Simulation summary

Crystal & System & Method & Remark & Result \\
\hline
a-InGaZnO (In:Ga:Zn = 1:1:2) & O atom (neighbours Ga at 1.88 Å (which has 4 O), In at 2.05 Å (5 O), In at 2.18 Å (4 O); 2.8 Å from the defect) at an O vacancy (charge +1; the missing O was bonded to 3 In and 1 Zn; nearest metals Zn at 1.9 Å, In at 2.1 Å, In at 2.4 Å, In at 2.7 Å and Zn at 3.6 Å) & HSE06 on r2SCAN geometries & a learned potential made the glass; it may ionize in a larger cell; this form is never the stable one in HSE06 & net s spin on the atom (in its PAW sphere) 0.015 electrons; net p spin on the atom (in its PAW sphere) 0.052 electrons \\
amorphous In-Ga-Zn oxide (In:Ga:Zn = 1:3:2) & Ga atom (neighbours O at 1.81, 1.84, 1.85 and 1.90 Å; nearest metal Ga at 2.81 Å; 4.28 Å from the defect) at interstitial H (charge 0; as H on metal; nearest metals Zn at 1.7 Å, Ga at 2.8 Å, Ga at 2.8 Å, Zn at 3.0 Å and Zn at 3.1 Å) & r²SCAN & a learned potential made the glass; the structure isn't a minimum in HSE06; this form is never the stable one in HSE06 & net s spin on the atom (in its PAW sphere) 0.002 electrons; net p spin on the atom (in its PAW sphere) 0.004 electrons; net d spin on the atom (in its PAW sphere) 0.001 electrons \\
amorphous In-Ga-Zn oxide (In:Ga:Zn = 3:1:1) & In atom (neighbours O at 2.07, 2.07, 2.08, 2.24 and 2.37 Å; nearest metal Zn at 3.10 Å; 3.65 Å from the defect) at an O vacancy (charge +1; the missing O was bonded to 2 In and 1 Zn; nearest metals In at 1.5 Å, In at 2.5 Å, Zn at 2.7 Å, Ga at 3.2 Å and In at 3.5 Å) & LAK on r2SCAN geometries & a learned potential made the glass; this form is never the stable one in HSE06 & net s spin on the atom (in its PAW sphere) 0.003 electrons; net p spin on the atom (in its PAW sphere) 0.002 electrons; net d spin on the atom (in its PAW sphere) 0.000 electrons \\
underdense amorphous InGaZnO$_{4}$ of density 4.75 g/cm³ & In atom (neighbours O at 2.10, 2.10, 2.11, 2.19 and 2.20 Å; nearest metal In at 3.15 Å; 2.34 Å from the defect) at an O vacancy (charge +1; the missing O was bonded to 1 In, 2 Ga and 1 Zn; nearest metals Ga at 1.9 Å, Ga at 2.1 Å, In at 2.3 Å, Zn at 2.5 Å and Ga at 2.9 Å) & HSE06 on r2SCAN geometries & a learned potential made the glass; this form is never the stable one in HSE06 & net s spin on the atom (in its PAW sphere) 0.007 electrons; net p spin on the atom (in its PAW sphere) 0.002 electrons; net d spin on the atom (in its PAW sphere) 0.002 electrons \\